First-principles data

With r²SCAN + spin-orbit coupling, we obtain for BIBO (BiB₃O₆) a SOC-induced valence-band spin splitting of 55 meV, an α (VB spin splitting) of 0.37 eV Å, a conduction-band spin splitting of 190 meV and a spin-splitting parameter α of the conduction band of 0.69 eV Å.

Calculations on LaY₄Se₅ in No. 12 with DFT (r2SCAN) yield a ρλ along the worst axis of 16.3 ×10⁻¹⁶ Ω m².

With DFT (r2SCAN), we obtain for AgZn₃GaS₅ in No. 1 a conduction-band effective mass of 0.21 mₑ.

With DFT (r2SCAN), we obtain for Nb₆Cr₅Mn in No. 71 a Nb 4d partial density of states at the Fermi level per eV per Nb atom of 0.50, a Cr 3d partial density of states at the Fermi level per eV per Cr atom of 0.96 and a Mn 3d partial density of states at the Fermi level per eV per Mn atom of 0.59.